formula  case  functional  remark  result
adsorbate-free Al (111) facet  F atom (bonded to Al of the surface; one of 2 alike) of reacted XeF2 (split into Xe (with no bond to the surface) and 2 × F (on Al)), areal coverage of 0.91 per square nanometer  r²SCAN+rVV10  other products may be lower  r(F_ads–Al_surf) 1.68 Å; z coordinate relative to the highest non-hydrogen atom of the slab without adsorbate 2.1 Å
AlN(10-10) slab with each top Al terminated by a single NH₂ and each top N by a single H  F atom (bonded to Al of the surface; accepting an H bond from N) of reacted WF6 (split into F5H2NW (with NH2 from the slab, on N) and F (on Al)), areal coverage of 1.08 per square nanometer  r²SCAN+rVV10  other products may be lower  r(F_ads–Al_surf) 1.68 Å; r(H···A) as hydrogen-bond acceptor from N–H 2.12 Å; z coordinate relative to the highest non-hydrogen atom of the slab without adsorbate -0.2 Å